DFT results

Formula	Symmetry	System	Theory	Remark	Result	experimental value
Cd₄Hg₃Te₇	No. 5	Zn substituting for Cd (site 3 of 4), 1/8 substitution	r2SCAN0	-	computed widest band gap in the vicinity of the Fermi level 1.543 eV; computed highest occupied to lowest unoccupied eigenvalue gap 1.543 eV	-
BaMgAg₂V₂O₈	No. 147	Sn substituting for vanadium, 1/6 substitution	PBEsol	-	computed widest band gap in the vicinity of the Fermi level 2.127 eV; computed highest occupied to lowest unoccupied eigenvalue gap 0.000 eV	-
Rb₆Ag₃Cr₃Se₂Cl₁₆	No. 1	small pair separation	HISS	-	computed widest band gap in the vicinity of the Fermi level 1.787 eV; computed highest occupied to lowest unoccupied eigenvalue gap 1.787 eV; total spin magnetic moment of the cell 9 Bohr magnetons; maximum spin magnetic moment on a single atom 3.052 Bohr magnetons	-
InAl2B2As5	P1	neutral B-on-Al antisite (site 1 of 2), 30-atom cell	HISS	-	computed widest band gap in the vicinity of the Fermi level 1.224 eV; computed highest occupied to lowest unoccupied eigenvalue gap 1.224 eV	-
NbMo₂Se₆	-	neutral vacant Se site (next to 3 Mo) in a sheet, 27-atom host supercell	HSE06	-	computed widest band gap in the vicinity of the Fermi level 0.622 eV; computed highest occupied to lowest unoccupied eigenvalue gap 0.000 eV	-
LaO2	C2/m	-	HSE06	-	computed widest band gap in the vicinity of the Fermi level 5.186 eV; computed highest occupied to lowest unoccupied eigenvalue gap 5.186 eV	-
In₇GaSe₇S	No. 6	neutral vacant In site (site 6 of 7), 32-atom host supercell	HSE06+D3(BJ)	-	computed widest band gap in the vicinity of the Fermi level 1.287 eV; computed highest occupied to lowest unoccupied eigenvalue gap 0.000 eV	-
Ga₇AlP₂As₆	No. 160	Si substituting for Ga (site 6 of 7), 1/21 substitution	HSE06	doubtful	computed widest band gap in the vicinity of the Fermi level 1.341 eV	-
ZrTiGe4O12	C2	neutral O vacancy (site 2 of 6), 36-atom cell	HSE06	-	computed widest band gap in the vicinity of the Fermi level 3.502 eV; computed highest occupied to lowest unoccupied eigenvalue gap 3.502 eV	-
RaB₂PbO₆	No. 148	neutral H interstitial, 40-atom host supercell	r2SCAN	-	computed widest band gap in the vicinity of the Fermi level 2.250 eV; computed highest occupied to lowest unoccupied eigenvalue gap 2.250 eV	-
Mg₄Zn₄S₇Se	No. 6	neutral vacant Zn site (site 4 of 4), 32-atom host supercell	CAM-B3LYP	doubtful	computed widest band gap in the vicinity of the Fermi level 3.589 eV	-
6H-silicon carbide	No. 186	Li substituting for Si (site 1 of 3), 1/24 substitution	PBEsol	doubtful: the moment doesn't fit the electron count, so bands are partly filled on this k-mesh	computed widest band gap in the vicinity of the Fermi level 0.986 eV; computed highest occupied to lowest unoccupied eigenvalue gap 0.000 eV	undoped SiC (6H, P63mc): band gap 3.0 eV (300 K)